First-principles data

Compound & Space group & Method & Remark & DOS within ~0.4 eV of E$_{F}$ [states/eV per atom] \\
\hline
rubidium gold bromide (Rb$_{2}$AuBr$_{4}$) & P4/mmm & vdW-DF3-opt1 & - & 0.295 \\
ordered ScAs$_{0.5}$Sb$_{0.5}$ & P6$_{3}$/mmc & PBEsol & doubtful & 0.300 \\